Computed values

## WMoGe$_2$Si$_2$ (Cm)
PET-OMAD-S (machine-learned potential) results
remark: without LO-TO splitting
highest phonon wavenumber at q = 0 (without LO–TO splitting): 365 cm^-1

## cubic perovskite CsHgCl$_3$
PBE+D3(BJ) results
remark: without LO-TO splitting
highest phonon wavenumber at q = 0 (without LO–TO splitting): 218 cm^-1

## CsAu (Pm$\bar{3}$m), at the lattice parameters of RbAu
PET-OMat-S (machine-learned potential) results
remark: without LO-TO splitting
highest phonon wavenumber at q = 0 (without LO–TO splitting): 63 cm^-1

## Ba2TiNbO6 (P4/mmm)
MACE-MPA-0 (machine-learned potential) results
remark: without LO-TO splitting
highest phonon wavenumber at q = 0 (without LO–TO splitting): 463 cm^-1